Simulation summary

Task: estimate the HSE06-D3//r2SCAN+rVV10 result for PCl3 adsorbed on hydroxylated m-HfO2(-111), 2.3 terminal + 2.3 bridging OH nm⁻² (coverage 0.76 per nm², reacted: split into PCl2 (on Hf and O) and Cl (on Hf), 1 P-Cl bond opened) (remark: not checked against measurements; other products may be lower).
Answer: reactive adsorption energy from the gas (negative if exothermic) -2.85 eV

Q: What does rev-vdW-DF2//r2SCAN+rVV10 give for NH3 adsorbate on OCH3-modified α-cristobalite SiO2(101) (OCH3: 4.9 nm⁻²) (coverage 0.61 per nm², reacted: split into CH5N (with CH3 from the surface, unbound) and H (on O), 1 N-H bond opened) (remark: not checked against measurements; other products may be lower)?
A: The reactive adsorption energy from the gas (negative if exothermic) is -0.83 eV.